Computed values

When the gas-phase reaction SnCl3Br → SnCl2Br + Cl is calculated with r2SCAN-D4//PBE0-D3(BJ), the bond dissociation enthalpy at 298 K is 336.7 kJ/mol.
We ran DFT (PBEsol) on Si–vacancy pair on the Rh sublattice in rhodium silicide (RhSi) in No. 62 (remark: not checked against measurements) and found that its binding energy for Rh vacancy and Si on Rh's site (positive if bound) is 0.47 eV.
We ran optB86b-vdW on r2SCAN geometries on the point defect Au<sub>Al</sub> in copper dialuminide (CuAl<sub>2</sub>) in No. 140 (chemical potentials bounded by the elemental phases or spontaneous vacancy formation, competing compounds not considered) (remark: not checked against measurements) and found that its heat of solution of bulk gold at the Cu-rich limit is -0.14 eV and its heat of solution of bulk gold at the Al-rich limit is 0.10 eV.
We ran r2SCAN-D4//ωB97X-D3(BJ) on the gas-phase dissociative ionization e⁻ + CpH → C5H5 (SMILES [C]1=CCC=C1) + H⁺ + 2 e⁻ (parent molecule: cyclopentadiene) and found that its thermochemical onset at 0 K is 18.31 eV.
We ran HSE06 ΔSCF on r2SCAN+rVV10 geometries on a Br atom (bonded to Hf; accepting an H bond from O; one of 4 alike) of intact adsorbed HfBr4 on amorphous SiO2 with 4.1 OH per nm² (coverage 0.69 per nm²) (remark: not checked against measurements; one small patch, and a learned potential made the glass; the surface is metastable, as it has a lower form) and found that its Br 3d5/2 binding energy shift relative to Br bonded to Hf in gas-phase HfBr<sub>4</sub> is -1.74 eV.
When fcc Rh(111) / ≈10 Å melt-quenched a-TiN / fcc Rh(111) (lowest-energy one of 3 small samples, layers from the bottom up, close-packed rows in parallel, electrodes twinned) is calculated with r2SCAN + Landauer transport (remark: this method missed its lab check on sharp joins of pure metals; a learned potential made the glass; the film is partly ordered; it has moments that may be an artifact), the resistance-area product is 5.29 fΩ m², the mean electron reflection probability is 92.2 % and the Landauer–Büttiker conductance per unit area is 0.1740 ×10¹⁵ S/m².
We ran HSE06-D3//r2SCAN+rVV10 on SiMe3Cl adsorbed on bare monoclinic HfO2(-111) (coverage 0.76 per nm², reacted: split into SiC3H9 (on O) and Cl (on Hf), 1 Si-Cl bond opened) (remark: not checked against measurements; other products may be lower) and found that its reactive adsorption energy from the gas (negative if exothermic) is -2.70 eV.
When the reaction Mo(CO)5* + H2 → Mo(CO)4(H2)* + CO on amorphous Si3N4 with 4.3 NH2 and 4.3 NH per nm², carrying the product of Mo(CO)6 → Mo(CO)5* + CO (supercell area 1.16 nm², p<sub>gas</sub> = 10 Pa) is calculated with transition-state theory on optB88-vdW//r2SCAN+rVV10 (remark: not checked against measurements; its edge-sharing tetrahedra may be unusually reactive; one patch of a glass that a learned potential made; the ligand could probably leave far faster unaided; the slab has a lower form), the log10[k(250 °C)/s⁻¹] for the adsorbed precursor state reacting is 0.1.
We ran r2SCAN+rVV10 on the reaction O-H* + HfCp2Me2 → O-Hf(C5H5)Me2* + CpH (HfCp2Me2 = bis(cyclopentadienyl)dimethylhafnium) on amorphous WO<sub>3</sub> surface bearing 4.1 OH groups per square nanometer, a model of the native oxide on W metal (1.46 nm² periodic slab model) (remark: an unconfirmed saddle; one patch of a glass that a learned potential made) and found that its lower limit of the transition-state imaginary frequency is 587 cm^-1.
We ran DFT (r2SCAN) on F at the Σ5 [001] symmetric tilt grain boundary with (210) boundary plane in fcc Ir (solute coverage 1.21 atoms/nm²) (remark: this method missed its lab check) and found that its segregation energy at the most stable site, relative to the most stable site in bulk Ir (negative = bound) is -1.41 eV.
When RuAl(110) surface (CsCl prototype) with one fluorine adatom per simulation cell (surface unit cell of area 101 Å²) is calculated with DFT (r2SCAN), the mean Al-F nearest-neighbour distance for bonds between added atoms and the substrate is 1.77 angstrom and the mean Ru-F nearest-neighbour distance for bonds between added atoms and the substrate is 2.41 angstrom.
When the gas-phase dissociative electron attachment e⁻ + MoO2Cl(NH2) → MoOCl(NH2) + O⁻ is calculated with CCSD(T)//ωB97X-D3(BJ) (remark: not checked against measurements; some of this molecule's thresholds have a large triples correction; a ground state's spin is unsure), the thermochemical onset at 0 K is 5.17 eV.